Simulation summary

We ran GGA-PBEsol on AuInPdPt (110) (space group Pmm2) (7.1 Å film) and found that its theoretical bandgap energy is 0.00 eV.
When GeO₃Ti (space group R3̄) is calculated with HSE, the theoretical E_g^dir is 2.486 eV.